Computed values

crystal & symmetry & case & theory & net spin magnetisation per cell [Bohr magnetons] & largest single-site spin moment (m$_{max}$) [Bohr magnetons] \\
\hline
gadolinium pyrosilicate & P2$_{1}$/c, monoclinic & $\mathrm{v_{O}}^{0}$ defect (site 3 of 4), supercell of 44 atoms & DFT (PBEsol) & 56 & 6.861 \\